r2SCAN predicts that In4AsP3S4 (Cm, monoclinic) has an energy of formation of -0.39 eV per atom.

HSE06 gives an In_Ga center in Ga2MoTi3 (P4/mmm, tetragonal) (1/8 substitution) a substitution energy of 0.75 eV.

r2SCAN predicts that Al5Mn2Sc (100) (I4/mmm, tetragonal) (thickness t = 9.8 Å) has a calculated band gap of 0.00 eV.

LDA predicts that Ga2AgPd8 (110) (C2/m, monoclinic) (thickness t = 7.6 Å) has a density of states within about 0.2 eV of the Fermi level of 0.524 states/eV per atom.

vdW-DF3-opt1 gives Al4InAsPSb3 (Cm, monoclinic) (remark: doubtful: it includes the strain energy of another functional's geometry) an energy of formation of -0.29 eV per atom.

HSE06 predicts that Ni2Rh4Ti2B (101) (I4/mmm, tetragonal) (thickness t = 17.7 Å) (remark: doubtful: it includes the strain energy of another functional's geometry) has a surface energy of 2.40 J/m².

HISS gives Al5Ag (P3m1, trigonal) a density of states within about 0.4 eV of the Fermi level of 0.307 states/eV per atom.

r2SCAN gives NiZn2MgO4 (Cmmm, orthorhombic) a bulk modulus of 191 GPa.

rVV10 gives a Lu_W center in 2H-WSe2 (1/8 substitution) a largest spin moment on one atom of 0.168 μB.

TASK predicts that a V_Se^{0} center (site 3 of 3) in MgCa4Se5 (R-3m, rhombohedral) (40-atom host supercell) has a calculated widest gap near the Fermi level of 1.858 eV and a calculated gap between filled and empty levels of 1.157 eV.

PET-OMAD-S (machine-learned potential) gives Pd8Mo (110) (I4/mmm, tetragonal) (thickness t = 17.4 Å) a surface energy of 1.64 J/m².

r2SCAN gives Hf3TiPd2 (P4mm) a volume of 18.5 Å³ per atom.

PBEsol predicts that a V_O^{0} center (site 6 of 6) in SmCa4B3O10 (Cm, monoclinic) (36-atom supercell, elemental reference states) has a defect formation energy of 6.06 eV.

HISS gives the (110) surface of ScHfP2 (I41/amd) (7.4 Å film) a density of states within about 0.2 eV of the Fermi level of 0.376 states/eV per atom.

HSE06 gives a Zn_Al center in AlIn2Sb3 (Cmc21, orthorhombic) (1/4 substitution) a density of states within about 0.4 eV of the Fermi level of 0.261 states/eV per atom.

PBEsol gives Ga2IrTi5 (I4/mmm, tetragonal) (remark: without LO-TO splitting) a top optical phonon of 288 cm⁻¹.

r²SCAN+rVV10 predicts that a sheet of KOsOBr4 (C2/m) (1 layer) (remark: doubtful) has a density of states within about 0.2 eV of the Fermi level of 0.821 states/eV per atom and a largest spin moment on one atom of 0.000 μB.

r2SCAN gives a Se_I center (site 1 of 2) in CrCsI3 (Pbcn, orthorhombic) (1/24 substitution) (remark: doubtful: it includes the strain energy of another functional's geometry) a substitution energy of 0.42 eV.

r²SCAN+D3(BJ) gives a Se_V center (4-fold site) in β-V2O5 (1/8 substitution) (remark: doubtful) a lattice constant c of 7.168 Å.

PBEsol gives ZnRhSr (P4/nmm, tetragonal) a lowest optical phonon at the zone centre (negative if imaginary) of 80.97 cm⁻¹.

HISS predicts that Ni6Pd2Fe (C2/m, monoclinic) has a net moment of 1.03 μB per atom.

r²SCAN+rVV10 gives Ga6P5Sb (010) (Cm, monoclinic) (thickness t = 5.9 Å) an electron affinity of 4.86 eV.

PET-OMAD-S (machine-learned potential) predicts that a Pb_Al center in ordered Hf0.5Ti0.5Al2 (F-43m, cubic) (1/32 substitution) has a substitution energy of 2.38 eV.

r2SCAN predicts that Li substituting for Au in ZrAuGe2 (P4/mmm) (1 in 8) has a density of states within about 0.4 eV of the Fermi level of 0.396 states/eV per atom.